Computed values

With r2SCAN, we obtain for Hg3Pd2Ir3Te6 (Cmcm) an energy of formation of -0.24 eV/atom.

Calculations on Y5Ru3 (P63/mcm, no. 193) with r2SCAN yield an energy of formation of -0.29 eV/atom.